{"compound": "YAlN2", "space_group": "P3m1", "system": "+1.5% biaxial strain in the (0001) plane", "method": "r2SCAN meta-GGA", "remark": "doubtful", "hole conductivity effective mass (directional harmonic mean) [m_e]": 2.642}
{"compound": "InAl3P4", "space_group": "R3m, rhombohedral", "system": "keeping the InAl3As4 lattice", "method": "DFT-LDA", "hole conductivity effective mass (directional harmonic mean) [m_e]": 0.278}
{"compound": "ScAlN2", "space_group": "P-4m2", "system": "+1.5% biaxial strain in the (100) plane", "method": "GLLB-SC", "hole conductivity effective mass (directional harmonic mean) [m_e]": 1.856}
{"compound": "Mg2STe", "space_group": "P-4m2, tetragonal", "method": "rev-vdW-DF2", "hole conductivity effective mass (directional harmonic mean) [m_e]": 0.594}
{"compound": "antifluorite Na2Te", "system": "under 6 GPa", "method": "DFT (PBE)", "remark": "doubtful", "hole conductivity effective mass (directional harmonic mean) [m_e]": 0.620}
{"compound": "cubic GaP", "system": "under 2 GPa", "method": "GLLB-SC", "hole conductivity effective mass (directional harmonic mean) [m_e]": 0.247, "measured": "GaP (zincblende, F-43m) at ambient pressure: hole mass = 0.5 m_e (300 K)"}
{"compound": "InB3N4", "space_group": "P-43m", "system": "+1.5% biaxial strain in the (001) plane, other dimensions held", "method": "DFT (PBE)", "hole conductivity effective mass (directional harmonic mean) [m_e]": 0.923, "ΔE vs. the undeformed cell [meV per atom]": 6.477, "average in-plane stress (σ_xx + σ_yy)/2 (tensile > 0) [GPa]": 8.605}
{"compound": "cristobalite-type BAsO4", "space_group": "I-4", "system": "at 2.5 GPa", "method": "mBJ", "remark": "doubtful", "hole conductivity effective mass (directional harmonic mean) [m_e]": 2.774}
{"compound": "matlockite-type BaFCl", "space_group": "P4/nmm, tetragonal", "method": "AM05", "hole conductivity effective mass (directional harmonic mean) [m_e]": 1.476}
{"compound": "BaMg2Sb2", "space_group": "P-3m1, trigonal", "system": "under 4.5 GPa", "method": "LAK", "hole conductivity effective mass (directional harmonic mean) [m_e]": 0.280}
{"compound": "NaN3", "space_group": "R-3m", "method": "DFT-LDA", "hole conductivity effective mass (directional harmonic mean) [m_e]": 2.009}
{"compound": "α-AlF3", "space_group": "R-3c, rhombohedral", "method": "GLLB-SC", "remark": "doubtful", "hole conductivity effective mass (directional harmonic mean) [m_e]": 6.959}
{"compound": "cubic ZnS", "method": "TASK", "hole conductivity effective mass (directional harmonic mean) [m_e]": 0.443, "measured": "hole mass = 0.59 m_e (zincblende, 300 K)"}
{"compound": "anatase TiO2", "system": "under 2.5 GPa", "method": "DFT-LDA", "hole conductivity effective mass (directional harmonic mean) [m_e]": 1.323, "measured": "TiO2 (anatase, I41/amd) at ambient pressure: hole mass = 0.8 m_e"}
{"compound": "CdZnS2", "space_group": "P-4m2", "method": "r2SCAN meta-GGA", "hole conductivity effective mass (directional harmonic mean) [m_e]": 0.376}
{"compound": "zincblende SiC", "system": "uniaxial [110] strain of -1.2%", "method": "GFN1-xTB (tight binding)", "hole conductivity effective mass (directional harmonic mean) [m_e]": 0.738, "ΔE vs. the undeformed cell [meV per atom]": 1.802, "stress along the uniaxial loading direction (positive for tension) [GPa]": -4.306, "measured": "unstrained SiC (3C, F-43m): hole mass = 0.45 m_e"}